compound, space group, system, method, remark, result
a-InGaZnO (In:Ga:Zn = 5:1:6), -, "In atom (bonded to 5 O at 2.06 to 2.38 Å), defect-free, quenched sample 7", r2SCAN with semicore states, "such values missed their lab check, which had only other elements; a learned potential made the glass; the sign means little, as η is near 1", indium-115 quadrupolar coupling C_Q 318 MHz
an intermediate of the gas-phase ligand exchange Rh(CH2CHCH2)(CO)2 + GeH4 → RhH(CO)2 + GeH3CH2CHCH2, -, "singlet, whose only reacting bonds are the old Rh-C and the new Rh-H", ωB97X-D3(BJ), -, length of the Rh–C bond that is cleaved in the reaction 2.16 Å; bond order (Mayer) of the Rh–C bond broken on going from reactants to products 1.55; length of the Ge–H bond that is cleaved in the reaction 2.45 Å; bond order (Mayer) of the Ge–H bond broken on going from reactants to products 0.08; distance between the Rh and H atoms that become bonded in the reaction 1.58 Å; bond order (Mayer) of the Rh–H bond formed on going from reactants to products 0.80
amorphous Ga-Zn-O with Ga:Zn = 1:5, -, "Ga atom (bonded to 4 O; to 5 O without the defect; 2.38 Å from the defect) at an O vacancy (charge +2; the missing O was bonded to 1 Ga and 2 Zn; nearest metals Ga at 2.4 Å, Zn at 2.7 Å, Zn at 2.7 Å, Zn at 2.7 Å and Zn at 2.8 Å)", HSE06 on r2SCAN geometries, such values missed their lab check; a learned potential made the glass, C_Q(⁷¹Ga) 20.4 MHz
a-InGaZnO4 obtained at a quenching rate of 3 K ps⁻¹, -, "O atom (neighbours Ga at 1.83 Å (which has 4 O), Zn at 1.98 Å (5 O), Zn at 2.02 Å (4 O), In at 2.24 Å (6 O); 2.24 Å from the defect) at an O vacancy (charge +2; the missing O was bonded to 2 Ga and 2 Zn; nearest metals Ga at 2.1 Å, Zn at 2.2 Å, Zn at 2.3 Å, Ga at 2.4 Å and In at 3.4 Å)", r2SCAN meta-GGA, such values missed their lab check; a learned potential made the glass, ¹⁷O quadrupole coupling C_Q (eQV_zz/h) -2.98 MHz; η (EFG) 0.79
c-In2O3, -, "In monovacancy neighboring a Si dopant on an In site, charge -2, C1 symmetry, local vibrational mode: the 3rd highest of 4", r2SCAN meta-GGA, -, kinetic energy distribution (KED) fraction for the Si atom in the defect 0.35; highest single-atom kinetic energy fraction of the mode among 3 O neighbors at 1.68 Å from the defect Si atom 0.30; fractional contribution to the mode's kinetic energy from the 2nd largest contributor of 3 oxygen atoms 1.68 Å from the defect's silicon 0.18; KE(O)/KE(mode) for O at 1.68 Å from defect Si (3rd highest ratio of 3 such atoms) 0.11; angle between ⟨111⟩ and the displacement of the defect Si atom 21 degrees
reaction Si3H8* → SiH3SiH2* + SiH3* on Ru/Si-terminated CsCl-type RuSi(110) precovered with 7.2 Cl per nm², -, 0.97 nm² cell, harmonic transition-state theory on optB88-vdW//rev-vdW-DF2, "the same calculation in rev-vdW-DF2 missed its lab check on clean surfaces' barriers; the surface itself rearranges; an adsorbate has partly split; the layer rearranges into a higher form than its reference, and a lower one may exist; only an estimate, as no saddle converged", log10 of the backward rate constant in site⁻¹ s⁻¹ at 300 °C and unit coverages 8.0
polar orthorhombic (Pca21) HfO2 with Se on 6.25% of the anion sites, -, "stress-free, Hf32O60Se4 cell", HSE06 hybrid DFT, not checked against measurements, calculated energy gap (counting any defect levels) 3.38 eV
"perovskite-phase BaZrO3 with Ba and O vacancies (1 and 1, respectively, per 8 formula units)", -, "lowest arrangement found, stress-free, space group Amm2, pseudocubic axes a ≤ b ≤ c", r2SCAN+rVV10, not checked against measurements, lattice parameter a 4.170 Å; unit-cell dimension b 4.170 Å; unit-cell dimension c 4.204 Å; cell volume per formula unit 73.11 Å³; average bond angle at the anions bridging octahedra 170.5 degrees; greatest deviation of any interaxial angle from 90° 0.2 degrees
Re_2 cluster on H-terminated 4H-SiC(0001) (one H per top-layer Si atom), -, "lowest form found, including any reaction with the surface", HSE06+D3(BJ)//r2SCAN+rVV10, "the same calculation in r2SCAN+rVV10 missed its lab check; it reacts with the surface, and a lower structure may well be missing", cluster binding energy per atom vs. separated adatoms on the surface (positive = bound) 1.10 eV; energy released per atom on forming the adsorbed cluster from free gas-phase atoms (positive if exothermic) 4.02 eV
step CH3CH2OH* → CH3CH2O* + H* on DMBD-precovered Ru(0001) (1.3 DMBD/nm²), -, "1.59 nm² cell, dmbd: 2,3-dimethylbutadiene", rev-vdW-DF2, this method missed its lab check on clean surfaces' barriers, energy barrier for the surface reaction from the adsorbed initial state 0.68 eV; reverse activation energy relative to the separately adsorbed products 1.37 eV
cleavage of the Ta–O bond by HCl in water for the TaO(OH)2-OTaO(OH)2 cluster model of Ta2O5, -, "3 further explicit waters, etchant at 1 mol/L, its parts already together, a path on which the metal first binds the new group", PBE0-D3(BJ)/SMD//B3LYP-D4, "this method missed its lab check; rough, as its top isn't a saddle; the metal has fewer neighbors than in many solids, so may react far more easily than its film; the metal may hold too few waters; ωB97M-V's barriers on metals are below measured ones; forms with a further bridge, which can be much lower, were left out", Gibbs energy of activation at 25 °C taken as the largest increase from the reactants or any preceding minimum on or off the reaction path 58.3 kJ mol⁻¹; log10 of the pseudo-first-order Eyring rate constant per bond in s⁻¹ at 25 °C and 1 mol/L preassociated etchant 2.6
amorphous In-Zn oxide (In:Zn = 2:1), -, "O atom (bonded to 3 In and 1 Zn at 2.12 to 2.27 Å), defect-free, quenched sample 7", LAK on r2SCAN geometries, such values missed their lab check; a learned potential made the glass, ¹⁷O quadrupole coupling C_Q (eQV_zz/h) -2.61 MHz
hexagonal La2O3, P-3m1, "Si on La's site next to Y on La's site, charge 0, spin 1/2, about Cs symmetry, nucleus: La with 7 O at 2.37 to 2.83 Å, 5.2 Å from the atom with the most spin", r2SCAN on HSE06 geometries, this charge is never the stable one; the isotropic part lacks core polarization, ¹³⁹La Fermi contact hyperfine coupling -7.47 MHz; b(¹³⁹La) (A∥ = a_iso + 2b) 3.38 MHz
Ga_Hf near the a-HfO2/a-InGa3Zn2O8 interface, -, "1.5 Å into the amorphous HfO2 from interface 2, at a site bonded to 6 O", HSE06 hybrid DFT, one site in one model; includes a wider rearrangement of the stack; involves a charge at which the stack's own anions bond to each other; this method missed its lab check, "Hubbard U of the defect level, U_eff, with q = 0 as the middle charge state -0.16 eV"
NNb2, "P-31m, #162", "Sn diffusion via vacancies, on Nb's site, paired with a vacancy of Nb, rich limits set by the pure elements or spontaneous vacancies, ignoring other compounds", r2SCAN meta-GGA, this method missed its lab check; diffusion in real samples may be far faster, Q with thermal equilibrium vacancies (Nb-rich limit) 5.79 eV; Q with thermal equilibrium vacancies (N-rich limit) 4.22 eV
Si, -, "interstitial Ni atom neighboring substitutional Se, net spin 0 μB at charge +2 and 1 μB at charge +1", DD-r2SCAN + one-dimensional multiphonon theory with HSE06 coupling, "such values missed their lab check badly, and real capture can be far faster", "σp (direct multiphonon, 300 K, q = +1) 1.5e-24 cm²"
cubic Y2O3, Ia-3, "Zr on Y's site next to interstitial H, charge 0, on the Y site with 6 O at 2.28 Å, atom: Zr with 6 O at 2.07 to 2.15 Å, part of the defect", PBEsol ΔSCF on r2SCAN geometries, "such values missed their lab check, which had only other elements", ΔEB(Zr 3d) relative to Zr_Y (q = +1) -0.26 eV
amorphous In-Zn oxide (In:Zn = 1:1), -, "In atom (bonded to 6 O; 3.46 Å from the defect) at interstitial H (charge -1; as H on metal; nearest metals In at 1.9 Å, In at 2.0 Å, In at 2.6 Å, In at 3.2 Å and In at 3.5 Å)", r2SCAN meta-GGA, "such values missed their lab check, which had only other elements; a learned potential made the glass; usually not the lowest form at this charge", indium-115 quadrupolar coupling C_Q 156 MHz; η (EFG) 0.52
bare Rh(111), -, "band of the C-H stretch of CH2 bonded to C and two Rh (the lower in wavenumber of 2 such; one mode per cell) at the reacting site before the step Et* + H* → C2H6 (earlier: C2H6 dissociates at a bond to H), 1.0 nm² cell", DFT (PBEsol), -, average bond length for the stretching mode 1.187 Å
tetragonal O3SrTi, -, "Ni dopant on a Ti site, charge -2, spin 1, about C4h symmetry, nucleus: Ti with 6 O at 1.82 to 2.05 Å, 3.85 Å from the atom with the most spin, mean of 6 alike", HSE06 hybrid DFT, hardly checked against measurements for such a metal; some of the distortion may be the host's own, A_iso(⁴⁷Ti) -2.18 MHz; dipolar hyperfine constant T for ⁴⁷Ti (A∥ = a_iso + 2T) -0.32 MHz
Zr(C2H5)I3 on Al-terminated ZrAl3(110) with the ZrAl₃-type (D0₂₃) structure, -, -, r2SCAN+rVV10//rev-vdW-DF2, the same calculation in rev-vdW-DF2 missed its lab check, "energy of formation from Zr(s), CH4(g), HI(g) and H2(g) -5.43 eV"
AlRu, "Pm-3m, #221", "atomic O_ads on the (110) face, unreconstructed, with the step along [1-11], on the vicinal (5 4 -1) surface with terraces 10.9 Å wide, one O per 10.3 Å of step, with O in the terrace's middle, bonded to 1 Al of the terrace and 2 Ru of the terrace", DFT (PBEsol), -, height h above the ideal (unrelaxed) terrace 1.06 Å; minimum O-Al distance 1.81 Å
hydrogen interstitial in the subsurface region of PtSi(011) (Si-terminated), -, "axes b < a < c, the most weakly bound atom of an adsorbed layer of 10.1 H atoms/nm² (8 per cell), with the others left on the surface, most stable site up to 2.37 Å deep", BEEF-vdW on rescaled rev-vdW-DF2 geometries, "the same calculation in rev-vdW-DF2 missed its lab check on pure metals; reference state: metastable, as a structure with two adatoms bonded lies lower", energy relative to adsorbed H 1.06 eV
ferroelectric Bi2O9SrTa2, -, Na dopant on a Sr site, r2SCAN with HSE06 band edges + a polaron self-interaction correction, a charge may not be stable; such peaks were too low in GaN; this method missed its lab check on levels, luminescence band maximum for radiative capture of an electron by the defect with charge 0 1.75 eV